DFT results

## SrNiSn [P4/nmm], 119Sn Mössbauer spectrum
DFT-r2SCAN results
isomer shift against CaSnO3 or SnO2 (Sn): 1.77 mm/s
quadrupole splitting (Sn): -0.25 mm/s
field gradient Vzz (Sn): 3.04 ×10²¹ V/m²
field gradient's asymmetry (Sn): 0.00

## HgSnSe [Cmme], 119Sn Mössbauer spectrum
r2SCAN+rVV10 results
isomer shift against CaSnO3 or SnO2 (Sn): 3.44 mm/s
quadrupole splitting (Sn): 0.88 mm/s
field gradient Vzz (Sn): -10.5 ×10²¹ V/m²
field gradient's asymmetry (Sn): 0.24

## Ca2Ag6Sn [C2/m], 119Sn Mössbauer spectrum
DFT-r2SCAN results
isomer shift against CaSnO3 or SnO2 (Sn): 1.71 mm/s
quadrupole splitting (Sn): -0.57 mm/s
field gradient Vzz (Sn): 6.43 ×10²¹ V/m²
field gradient's asymmetry (Sn): 0.67

## Mg<sub>6</sub>GaSn<sub>2</sub> [Immm], 119Sn Mössbauer spectrum
DFT-r2SCAN results
isomer shift against CaSnO3 or SnO2 (Sn): 1.82 mm/s
quadrupole splitting (Sn): 0.16 mm/s
field gradient Vzz (Sn): -1.92 ×10²¹ V/m²
field gradient's asymmetry (Sn): 0.39

## Pd<sub>2</sub>Au<sub>3</sub>Sn<sub>2</sub> [C2/m], 119Sn Mössbauer spectrum
DFT-r2SCAN results
isomer shift against CaSnO3 or SnO2 (Sn): 1.96 mm/s
quadrupole splitting (Sn): -0.66 mm/s
field gradient Vzz (Sn): 7.24 ×10²¹ V/m²
field gradient's asymmetry (Sn): 0.76

## Y<sub>6</sub>SnTe<sub>3</sub>Se<sub>2</sub> [C2/m], 119Sn Mössbauer spectrum
r2SCAN+rVV10 results
isomer shift against CaSnO3 or SnO2 (Sn): 1.85 mm/s
quadrupole splitting (Sn): -0.06 mm/s

## CaSnCl<sub>6</sub> [C2/m], 119Sn Mössbauer spectrum
r2SCAN+rVV10 results
isomer shift against CaSnO3 or SnO2 (Sn): 0.64 mm/s
quadrupole splitting (Sn): -0.28 mm/s
field gradient Vzz (Sn): 3.30 ×10²¹ V/m²
field gradient's asymmetry (Sn): 0.27

## SnP<sub>2</sub>O<sub>6</sub> [Pbca], 119Sn Mössbauer spectrum
r2SCAN+rVV10 results
isomer shift against CaSnO3 or SnO2 (Sn): 3.51 mm/s
quadrupole splitting (Sn): 1.58 mm/s
field gradient Vzz (Sn): -19.0 ×10²¹ V/m²
field gradient's asymmetry (Sn): 0.17

## RbTiSnCl<sub>6</sub> [C2], 119Sn Mössbauer spectrum
r2SCAN+rVV10 results
isomer shift against CaSnO3 or SnO2 (Sn): 4.09 mm/s
quadrupole splitting (Sn): 0.57 mm/s
field gradient Vzz (Sn): -6.08 ×10²¹ V/m²
field gradient's asymmetry (Sn): 0.90

## Zr<sub>3</sub>CoAl<sub>3</sub>Sn<sub>2</sub> [P-62m], 119Sn Mössbauer spectrum
DFT-r2SCAN results
isomer shift against CaSnO3 or SnO2 (Sn): 1.61 mm/s
quadrupole splitting (Sn): 0.64 mm/s
field gradient Vzz (Sn): -7.73 ×10²¹ V/m²
field gradient's asymmetry (Sn): 0.00

## cesium thallium tin bromide (CsTlSnBr6) [P312, no. 149], 119Sn Mössbauer spectroscopy
r2SCAN+rVV10 results
isomer shift against CaSnO3 or SnO2 (Sn): 1.03 mm/s
quadrupole splitting (Sn): 0.00 mm/s
field gradient Vzz (Sn): -0.043 ×10²¹ V/m²
field gradient's asymmetry (Sn): 0.00

## NaCuSnS<sub>3</sub> [P2<sub>1</sub>/m], 119Sn Mössbauer spectrum
DFT-r2SCAN results
isomer shift against CaSnO3 or SnO2 (Sn): 1.43 mm/s
quadrupole splitting (Sn): -0.43 mm/s
field gradient Vzz (Sn): 4.57 ×10²¹ V/m²
field gradient's asymmetry (Sn): 0.92

## BaSnSe2F [P4/nmm], 119Sn Mössbauer spectrum
r2SCAN+rVV10 results
isomer shift against CaSnO3 or SnO2 (Sn): 2.69 mm/s
quadrupole splitting (Sn): 1.61 mm/s
field gradient Vzz (Sn): -19.4 ×10²¹ V/m²
field gradient's asymmetry (Sn): 0.00

## Ag<sub>2</sub>Au<sub>3</sub>Sn [Cmmm], 119Sn Mössbauer spectrum
DFT-r2SCAN results
isomer shift against CaSnO3 or SnO2 (Sn): 2.17 mm/s
quadrupole splitting (Sn): 0.22 mm/s
field gradient Vzz (Sn): -2.58 ×10²¹ V/m²
field gradient's asymmetry (Sn): 0.30

## Pd4SnSe8 [F-43m], 119Sn Mössbauer spectrum
DFT-r2SCAN results
isomer shift against CaSnO3 or SnO2 (Sn): 2.47 mm/s
quadrupole splitting (Sn): 0.00 mm/s

## YRh4CuSn2 [R-3m], 119Sn Mössbauer spectrum
DFT-r2SCAN results
isomer shift against CaSnO3 or SnO2 (Sn): 1.41 mm/s
quadrupole splitting (Sn): -0.58 mm/s
field gradient Vzz (Sn): 6.95 ×10²¹ V/m²
field gradient's asymmetry (Sn): 0.00

## Mg<sub>2</sub>In<sub>6</sub>Sn [C2/m], 119Sn Mössbauer spectrum
DFT-r2SCAN results
isomer shift against CaSnO3 or SnO2 (Sn): 2.43 mm/s
quadrupole splitting (Sn): 0.79 mm/s
field gradient Vzz (Sn): -9.50 ×10²¹ V/m²
field gradient's asymmetry (Sn): 0.22

## Pd<sub>2</sub>SnP [Pnma], 119Sn Mössbauer spectrum
DFT-r2SCAN results
isomer shift against CaSnO3 or SnO2 (Sn): 2.13 mm/s
quadrupole splitting (Sn): -1.43 mm/s
field gradient Vzz (Sn): 15.6 ×10²¹ V/m²
field gradient's asymmetry (Sn): 0.83

## Ba<sub>2</sub>Pd<sub>6</sub>SnSi [C2/m], 119Sn Mössbauer spectrum
DFT-r2SCAN results
isomer shift against CaSnO3 or SnO2 (Sn): 1.67 mm/s
quadrupole splitting (Sn): 1.51 mm/s
field gradient Vzz (Sn): -18.2 ×10²¹ V/m²
field gradient's asymmetry (Sn): 0.15

## Sr2Rh2Sn [Fdd2], 119Sn Mössbauer spectrum
DFT-r2SCAN results
isomer shift against CaSnO3 or SnO2 (Sn): 1.74 mm/s
quadrupole splitting (Sn): 1.23 mm/s
field gradient Vzz (Sn): -14.9 ×10²¹ V/m²
field gradient's asymmetry (Sn): 0.02

## La<sub>4</sub>SnAs<sub>2</sub>Te [P2/m], 119Sn Mössbauer spectrum
r2SCAN+rVV10 results
isomer shift against CaSnO3 or SnO2 (Sn): 2.07 mm/s
quadrupole splitting (Sn): -0.75 mm/s
field gradient Vzz (Sn): 8.79 ×10²¹ V/m²
field gradient's asymmetry (Sn): 0.42

## Y<sub>3</sub>ZnGa<sub>3</sub>Sn<sub>2</sub> [P-62m], 119Sn Mössbauer spectrum
DFT-r2SCAN results
isomer shift against CaSnO3 or SnO2 (Sn): 1.85 mm/s
quadrupole splitting (Sn): 1.31 mm/s
field gradient Vzz (Sn): -15.8 ×10²¹ V/m²
field gradient's asymmetry (Sn): 0.00

## LaSnBi3 [Pbcm], 119Sn Mössbauer spectrum
r2SCAN+rVV10 results
isomer shift against CaSnO3 or SnO2 (Sn): 3.12 mm/s
quadrupole splitting (Sn): 0.62 mm/s
field gradient Vzz (Sn): -6.69 ×10²¹ V/m²
field gradient's asymmetry (Sn): 0.88

## ZrSnSb [P4/nmm], 119Sn Mössbauer spectrum
DFT-r2SCAN results
isomer shift against CaSnO3 or SnO2 (Sn): 1.87 mm/s
quadrupole splitting (Sn): 1.63 mm/s
field gradient Vzz (Sn): -19.7 ×10²¹ V/m²
field gradient's asymmetry (Sn): 0.00

## Sr<sub>3</sub>Ca<sub>3</sub>SnS<sub>8</sub> [R-3m], 119Sn Mössbauer spectrum
r2SCAN+rVV10 results
isomer shift against CaSnO3 or SnO2 (Sn): 1.07 mm/s
quadrupole splitting (Sn): -0.04 mm/s
field gradient Vzz (Sn): 0.52 ×10²¹ V/m²
field gradient's asymmetry (Sn): 0.00

## Ca<sub>2</sub>YSnN [P4/mmm], 119Sn Mössbauer spectrum
DFT-r2SCAN results
isomer shift against CaSnO3 or SnO2 (Sn): 1.67 mm/s
quadrupole splitting (Sn): 0.50 mm/s
field gradient Vzz (Sn): -6.04 ×10²¹ V/m²
field gradient's asymmetry (Sn): 0.00

## Rb2SnI2Cl2 [I4/mmm], 119Sn Mössbauer spectrum
r2SCAN+rVV10 results
isomer shift against CaSnO3 or SnO2 (Sn): 4.15 mm/s
quadrupole splitting (Sn): 0.39 mm/s
field gradient Vzz (Sn): -4.76 ×10²¹ V/m²
field gradient's asymmetry (Sn): 0.00

## Ni<sub>3</sub>SnSe<sub>4</sub> [C2], 119Sn Mössbauer spectrum
DFT-r2SCAN results
isomer shift against CaSnO3 or SnO2 (Sn): 2.33 mm/s
quadrupole splitting (Sn): -0.07 mm/s
field gradient Vzz (Sn): 0.80 ×10²¹ V/m²
field gradient's asymmetry (Sn): 0.72

## Ag5SnSe5 [C2/m], 119Sn Mössbauer spectrum
DFT-r2SCAN results
isomer shift against CaSnO3 or SnO2 (Sn): 2.26 mm/s
quadrupole splitting (Sn): 0.67 mm/s
field gradient Vzz (Sn): -7.19 ×10²¹ V/m²
field gradient's asymmetry (Sn): 0.87

## BaGa<sub>2</sub>Sn [Pnma], 119Sn Mössbauer spectrum
DFT-r2SCAN results
isomer shift against CaSnO3 or SnO2 (Sn): 2.20 mm/s
quadrupole splitting (Sn): -0.93 mm/s
field gradient Vzz (Sn): 10.5 ×10²¹ V/m²
field gradient's asymmetry (Sn): 0.66

## Au<sub>3</sub>Sn<sub>2</sub>Sb [C2/c], 119Sn Mössbauer spectrum
DFT-r2SCAN results
isomer shift against CaSnO3 or SnO2 (Sn): 2.37 mm/s
quadrupole splitting (Sn): 0.89 mm/s
field gradient Vzz (Sn): -10.2 ×10²¹ V/m²
field gradient's asymmetry (Sn): 0.52

## CuScSnTeSe<sub>2</sub> [Cmcm], 119Sn Mössbauer spectrum
DFT-r2SCAN results
isomer shift against CaSnO3 or SnO2 (Sn): 3.84 mm/s
quadrupole splitting (Sn): -0.37 mm/s
field gradient Vzz (Sn): 4.41 ×10²¹ V/m²
field gradient's asymmetry (Sn): 0.20